α-cristobalite SiO2(101) slab bearing 4.9 single silanols (≡Si-OH) per square nanometer of surface, band of the C-C stretch of CH bonded to two C and Hf (the higher in wavenumber of 2 such; 4 modes per cell) at the reacting site after the step O-H* + HfCp2Me2 → O-Hf(C5H5)2Me* + CH4, 1.6 nm² cell by r2SCAN+rVV10 (remark: such values missed their lab check in r2SCAN+rVV10; the product may have lower forms) => harmonic wavenumber (intensity-weighted mean) 1395 cm-1, harmonic wavenumber with D in place of H 1364 cm-1